Calculated properties

## bare W(110) surface, C atom (bonded to 2 C and N, and to W of the surface; C-C 1.42 to 1.46 Å, C-N 1.44 Å, C-surface W 2.43 Å) of intact adsorbed benzotriazole, adsorbed at an areal density of 0.88/nm²
PBEsol ΔSCF on r2SCAN+rVV10 geometries results
remark: not checked against measurements
core-level C 1s binding-energy shift (relative to C bonded to N and 2 C in gaseous benzotriazole, 1.36, 1.39 and 1.41 Å from its heavy neighbours, after adding the adsorbate-free surface's work function): -1.04 eV

## rock-salt PbS, Mg interstitial, Δμ_i = 0 for all elements, relative to the elemental phases
r2SCAN+rVV10 with HSE06 band edges results
remark: a lower state may be missing; not checked against measurements
formation energy with the Fermi level at midgap: -0.55 eV
energetically most favorable charge state, Fermi level halfway between VBM and CBM: 2 e

## bimolecular oxidative-addition reaction between RhCl(CO)(g) and HBr(g) producing RhHBrCl(CO)(g)
PW6B95-D3(BJ)//ωB97X-D3(BJ) results
remark: the same calculation in ωB97M-V missed its lab check on activation energies
ΔH‡ (298 K, triplet path, vs. separated reactants): 8.0 kJ/mol

## amorphous HfO2 on monolayer WS2, Hf atom (bonded to 5 O at 1.97 to 2.11 Å; 3.2 Å from the defect's centre; 2.1 Å into the amorphous HfO2 from the interface) at an O dangling bond (backed by one Hf) (charge +1; 2.5 Å into the amorphous HfO2 from the interface) in a stack
HSE06 on HSE06+D3(BJ) geometries results
remark: one small model of the interface; atoms move off their sites
q_Hf (IAO, ground state): 1.58 e

## Se-doped 4H-SiC (P6₃mc, 1.3×10²¹ cm⁻³, 2.78% of C sites substituted), periodic array of neutral dopants, site beside 4 Si (hexagonal), at the undoped r2SCAN lattice, third-lowest competing form, site symmetry 3m
r2SCAN results
remark: not checked against measurements
energy relative to the preferred form with site symmetry m: 0.27 eV
average Se nearest-neighbor distance: 2.264 angstrom
shortest distance from Se to an atom in its first coordination shell: 2.247 angstrom
longest bond distance from Se to its first coordination shell: 2.270 angstrom
off-site displacement of the selenium atom: 0.04 angstrom
magnetic moment per dopant atom: 0.65 μ_B

## SiMe3(NHSiMe3) adsorbed on bare hexagonal La2O3(0001), molecular adsorption, coverage 0.83 nm⁻²
r2SCAN+rVV10 results
surface distortion energy: 0.07 eV
deformation energy of the adsorbate: 0.26 eV
interaction energy of the deformed adsorbate and surface: -1.19 eV
nonlocal correlation contribution to the adsorption energy (dispersion): -0.61 eV

## gaseous GeF(OH)3, name: fluorotrihydroxygermane
G0W0@ωB97X-D3(BJ)//ωB97X-D3(BJ) results
binding energy of occupied level 7, counted from the highest, with levels of like energy grouped: 18.0 eV

## CH3CH(CH3)OH(ads) → CH3CH(CH2)OH(ads) + H(ads) on acetylacetonate-covered Rh(111) (1.9 ligands/nm²), 1.57 nm² cell, acac: acetylacetonate
harmonic transition-state theory on RPBE//rev-vdW-DF2 results
remark: any barrier to entering the layer is left out; may be too fast, as any rise to the separated fragments isn't counted
log10 of the reactive sticking coefficient at 300 °C, neglecting site blocking by the layer: -14.9

## 3C-SiC (space group F-43m), substitutional Ni impurity at the Si site, 3C polytype, charge +1, spin 1/2, about C3v symmetry, nucleus: C with 3 Si at 1.88 Å and 1 Ni at 1.93 Å, 1.93 Å from the atom with the most spin
r2SCAN on HSE06 geometries results
remark: in a test radical the isotropic part was over 25% off the all-electron value
carbon-13 contact hyperfine coupling: 65.7 MHz
b(¹³C) (where A∥ = a + 2b): 26.9 MHz

## a single Zn adatom on Si(111), with one CH3 on each top Si atom
r2SCAN+rVV10 results
remark: this method missed its lab check on metal adatoms
adsorption energy from the free atom, in one structure with a surface group's bond to H opened: 0.157 eV

## dissociation of adsorbed HCOOH into adsorbed HCOO and H on C2H5-precovered Ru(10-15) (5.9 C2H5 per nm²), A = 1.35 nm²
harmonic transition-state theory on r2SCAN+rVV10//rev-vdW-DF2 results
remark: the same calculation in rev-vdW-DF2 missed its lab check on clean surfaces' barriers; the layer rearranges into a higher form than its reference, and a lower one may exist; the layer has a lower arrangement that the search missed; the search may have missed a lower arrangement of the layer
log10 of the rate constant of the forward reaction in s⁻¹ at 200 °C: 12.0
log10 of the rate constant of the forward reaction in s⁻¹ at 300 °C: 12.2
log10 of the rate constant of the forward reaction in s⁻¹ at 400 °C: 12.3

## the reactant complex of the gas-phase protolysis TaH3Cp2 + CH3C(O)OH → TaH2(CH3C(O)O)Cp2 + H2, singlet
PBE0-D3(BJ)//ωB97X-D3(BJ) results
remark: not checked against measurements
relative enthalpy ΔH at 298 K (isolated reactants taken as zero): -39.2 kJ/mol

## amorphous In-Ga-Zn oxide (In:Ga:Zn = 3:1:2), H atom (neighbours In at 1.93 Å (which has 5 O), In at 2.05 Å (4 O); nearest O at 2.56 and 2.58 Å) at an O vacancy with one H 2.2 Å away (charge 0; as H on metal; the missing O was bonded to 2 In and 1 Ga; the metals nearest to the vacant site are Ga at 1.7 Å, In at 2.0 Å, In at 2.4 Å, Ga at 3.4 Å and Zn at 3.5 Å)
HSE06 on r2SCAN geometries results
remark: not checked against measurements; a learned potential made the glass; this form is never the stable one in HSE06
isotropic part of the ¹H hyperfine tensor: 108 MHz
smallest-magnitude principal value of the ¹H hyperfine tensor: 103 MHz
second-strongest principal hyperfine coupling to the hydrogen-1 nucleus: 104 MHz
¹H A-tensor principal value (largest by absolute value): 117 MHz

## WS2 (2H, freestanding monolayer, 2% biaxial compression) with Mo in place of one W atom
HSE06 results
remark: such values missed their lab check
(0/1−) level relative to the valence band maximum: 2.81 eV
(0/1−) level's depth below the conduction band minimum: -0.26 eV
(0/-1) charge transition level relative to the vacuum level: -3.22 eV

## TiSi2 (space group Fddd), free-standing 3.09 nm thick (010) film, with a the shortest axis and c the longest, 45 atomic layers, both faces Si-terminated and cut 0.72 Å above the next Ti layer, 300 K, current along [100], by projection on atomic spheres
r2SCAN results
fraction of the ballistic conductance carried by layer 31 from the top (Si): 0.5 %
fraction of the ballistic conductance carried by layer 32 from the top (Ti): 4.8 %
fraction of the ballistic conductance carried by layer 33 from the top (Si): 0.6 %
fraction of the ballistic conductance carried by layer 34 from the top (Si): 0.7 %
fraction of the ballistic conductance carried by layer 35 from the top (Ti): 5.3 %
fraction of the ballistic conductance carried by layer 36 from the top (Si): 0.5 %

## amorphous In-Ga-Zn-O (In:Ga:Zn = 1:1:4), In atom (bonded to 4 O; to 5 O without the defect; 1.59 Å from the defect) at an O vacancy with one H 3.8 Å away (charge -1; as H on metal; the missing O was bonded to 1 In, 1 Ga and 2 Zn; the metals nearest to the vacant site are Zn at 1.6 Å, In at 1.6 Å, Zn at 2.1 Å, Zn at 2.4 Å and Ga at 2.9 Å)
r2SCAN results
remark: such values missed their lab check, which had only other elements; a learned potential made the glass; it may ionize in a larger cell; metals trap two of the electrons, and in HSE06 such forms are almost never as stable as charge +1; the sign means little, as η is near 1
¹¹⁵In quadrupolar coupling constant C_Q: -206 MHz
asymmetry η_Q of the quadrupole coupling tensor: 0.98

## TS1 for aqueous HF cleavage of the Ge-N bond in GeF3-NHGe(OH)3, a cluster for the oxidised Ge nitride surface, 3 further explicit waters, etchant at 1 mol/L, associative path; at this point: Ge-O forms and H transfer
ωB97M-V/SMD//B3LYP-D4 results
Ge-N Wiberg bond order (bond to the leaving group): 0.92
IAO partial charge of the central Ge: 1.92 e
IAO charge on the leaving N: -1.10 e
Ge-O WBO (bond being formed): 0.04

## amorphous In-Ga-Zn oxide (In:Ga:Zn = 2:3:1), O atom (bonded to 1 In and 2 Ga; 3.07 Å from the defect) at an O vacancy with one H 3.9 Å away (charge -1; as H on metal; the missing O was bonded to 1 In, 2 Ga and 1 Zn; the metals nearest to the vacant site are Zn at 1.5 Å, Ga at 1.8 Å, Ga at 2.1 Å, Zn at 2.6 Å and In at 3.6 Å)
r2SCAN results
remark: not checked against measurements; a learned potential made the glass; metals trap two of the electrons, and in HSE06 such forms are almost never as stable as charge +1; without the cell's charged background, about 0.2 eV higher per unit of positive charge; with the core hole its sign may differ
O 1s XPS binding energy shift (initial-state approximation) referenced to the mean of all O sites in the defect-free film: 0.14 eV
initial-state O 1s core-level shift (CLS) from the same atom's binding energy in the pristine structure: -0.10 eV

## As2Se3 (amorphous), reaction Se-Se + HF → Se-F + H-Se of one molecule with one Se-Se bond, arithmetic mean across 3 typical bonds
r2SCAN+rVV10 results
remark: this method missed its lab check on reaction energies; a learned potential made the glass; many such bonds gave no path; at some sites the attacked bond doesn't fully break
energy change on reaction, starting from the free gas and the gas-free glass (negative when favoured): 1.27 eV

## an extra N atom in amorphous W2C, in one cell, at the highest saddle of the easiest endless path, with nearby atoms W 2.04, W 2.05, W 2.07, W 2.32, W 2.37, W 2.56 Å away
r2SCAN results
remark: a learned potential made the glass
N net atomic charge (Bader partitioning): -1.44 e
estimated partial volume per N atom: 5.8 Å³
max. displacement u_max of the host atoms (reached by C): 0.67 angstrom

## ordered Hf0.5Zr0.5O2 (space group P-1), substitutional Ca impurity at the Zr site, ordered phase of the alloy
HSE06 results
remark: the host's gap may be too narrow
(1+/0) level relative to the valence band maximum: 0.87 eV
(1+/0) level's depth below the conduction band minimum: 4.58 eV
(0/2−) level relative to the valence band maximum: 1.26 eV
(0/2−) level's depth below the conduction band minimum: 4.19 eV

## α-Al2O3(0001) hydroxylated to 15.3 bridging OH/nm², reaction O-H* + Sn(OMe)4 → O-Sn(OMe)3* + MeOH (first ligand exchange), simulation cell of area 1.37 nm²
r2SCAN+rVV10 results
length of the new tin–oxygen bond in the reaction product: 2.00 angstrom

## the aqueous cleavage of the Si-O bond of Si(CH=CH2)(CH3)2-OSiH3 (a cluster model of a silylated oxide or low-k film) by HF, 3 further explicit waters, etchant at 1 mol/L, associative path
PBE0-D3(BJ)/SMD//B3LYP-D4 results
remark: this method missed its lab check
G(reactant complex) − G(separated reactants) at 25 °C: 23.1 kJ/mol
ΔG(separated reactants → TS1) for Si-F formation with 2 H transfers at 25 °C: 103.8 kJ/mol
Gibbs free energy of the intermediate (adduct) relative to the separated reactants at 25 °C: 101.4 kJ/mol
product-complex free energy at 25 °C, referenced to the free reactants: 17.0 kJ/mol

## ferroelectric Pca2_1 ZrO2(001) film sandwiched between W(110) electrodes under short-circuit conditions, 8 cation planes thick, bcc W strained to fit the film, abrupt single-domain model, polarization counted from cubic fluorite, with 1/2 O removed and 1/2 F added for each outermost cation at its top interface, polarized away from the top interface
LDA on r2SCAN+rVV10 geometries results
remark: the same calculation in HSE06 missed its lab check
electron injection barrier at the electrode from which the polarization points away: 1.10 eV
E_C − E_F at the interface that the polarisation points towards: 1.58 eV
hole injection barrier at the electrode from which the polarization points away: 2.71 eV
hole barrier height for polarization directed toward the interface: 2.23 eV

## alpha-quartz GeO2, substitutional Y impurity at the Ge site complexed with a substitutional Y impurity at the Ge site, in the q = 0 charge state
r2SCAN results
remark: such values missed their lab check
initial-state O 1s core-level shift ΔE_B with respect to the perfect crystal for the atom at 0.7 Å from the defect centre: -0.66 eV
initial-state Ge 2p core-level shift ΔE_B with respect to the perfect crystal for the atom at 2.1 Å from the defect centre: 0.04 eV
initial-state O 1s core-level shift ΔE_B with respect to the perfect crystal for the atom at 2.3 Å from the defect centre: -0.97 eV
oxygen 1s initial-state core-level shift (CLS) in binding energy with respect to the pristine crystal, for the one atom with the lower value among 2 inequivalent types 2.4 Å from the center of the defect: -1.23 eV
O 1s BE shift vs. defect-free bulk in the initial-state approximation (single atom 2.4 Å from the defect centre, higher-valued of 2 environments at this distance): 1.83 eV
initial-state O 1s core-level shift ΔE_B with respect to the perfect crystal for the atom at 3.2 Å from the defect centre: -0.13 eV

## hexagonal GaN, substitutional In impurity at the Ga site complexed with a substitutional B impurity at the Ga site, lowest-energy structure taken separately for each charge
HSE06 results
remark: a charge isn't stable at this strain; not checked against measurements
ε(+1/0) − E_VBM at ΔV/V = -1.5% (hydrostatic): -0.008 eV

## amorphous SiO2 surface bearing 4.1 OH groups per nm², reaction O-H* + O-SiMe2Cl* → (O)2SiMe2* + HCl (later ligand exchange; following O-H* + SiMe2Cl2 → O-SiMe2Cl* + HCl; the grafted Si is bonded to one O of the surface), surface supercell of 1.45 nm²
ωB97M-V//r2SCAN+rVV10 with a CCSD(T) cluster correction results
remark: not checked against measurements; one patch of a glass that a learned potential made
reaction energy to the separated products: 0.46 eV
reaction energy to the adsorbed products, before desorption: 0.20 eV
product desorption energy: 0.26 eV

## initially clean TiN(100) with 8.4 O atoms added per nm², recoil ejection of TiO4 from the surface, TiO4 (bridging ligands included) given a 29.64 eV kick normal to and out of the surface, 1 Ti-N and 4 O-Ti bonds to the surface, Ti lying 0.25 Å below the top atom, 0.71 nm² lateral cell, 0 K, one MD run
r2SCAN molecular dynamics results
magnetic moment summed over the atomic spheres of the TiO4 at 114.72 fs: 1.26 μ_B

## rutile TiO2 with 1 Ti replaced by Mg and 1 oxygen vacancy in a supercell of 8 formula units, coherent epitaxial (101) film on IrO2, most stable of the arrangements tested, P1 structure
PBEsol results
remark: not checked against measurements; for one orientation of the dopants; the film keeps a shear from its dopants' order
basal-parameter misfit strain imposed on the film plane (+ tensile, − compressive): -2.97 %
in-plane lattice-mismatch strain via c (negative if compressive): 6.09 %

## oxygen vacancy near the interface of germanium (001) with Al2O3, 0.4 Å into the amorphous Al2O3 from interface 1, the upper (001) face of Ge against Al2O3, total charge +2, reaction: H in the O vacancy + H on a nearby anion → the vacancy + H2
r2SCAN results
remark: one path at one site in one model; only H's modes are counted; not checked against measurements
ΔE_ZPE‡ (forward, H): -0.109 eV
forward-barrier shift from zero-point motion with deuterium: -0.077 eV
ZPVE correction to the reverse reaction barrier with H: -0.046 eV
ΔZPE of the reverse barrier with deuterium: -0.033 eV
change in reaction energy due to zero-point energy, for hydrogen: -0.063 eV
ZPE(final state) − ZPE(initial state), D isotope: -0.044 eV

## HfO2(-111) (monoclinic, hydroxylated, terminal OH 2.3/nm², bridging OH 2.3/nm²), band of the O-H stretch of weakly hydrogen-bonded OH bonded to Hf (2 modes per cell) at the reacting site after the step Mo(CO)6 → Mo(CO)5* + CO, simulation cell of 1.3 nm²
r2SCAN+rVV10 results
remark: such values missed their lab check in r2SCAN+rVV10; the product may have lower forms
lower end of the band's harmonic frequency range: 3798 cm-1
harmonic wave number of the uppermost mode in the band: 3805 cm-1

## aqueous conversion of [TaO(C5H7O2)2(OH)] (distorted octahedral, singlet, ligand bound by 4 carbonyl O) to [TaO(C5H7O2)(C5H8O2)(OH)2] (octahedral, singlet, ligand bound by 3 carbonyl O, protonated at carbonyl O), balanced by liquid water; ligand, in any protonation state: acetylacetonate
LC-ωPBE-D3(BJ)/SMD//B3LYP-D4 with no outer waters results
remark: not checked against measurements
change in standard Gibbs free energy at 25 °C: 26.9 kJ/mol